Simulation summary

1. zinc-blende boron phosphide, B-site As, charge +1, 1 unpaired electron: DFT (r2SCAN) d(As–P) to the closest P atom 2.25 Å, radial force constant of the shortest As–P pair 11.8 eV/Å², d(As–P) for the 2nd–4th nearest P atoms 2.26 Å, bond-stretching force constant between arsenic and each of its 2nd to 4th closest phosphorus atoms 9.9 eV/Å²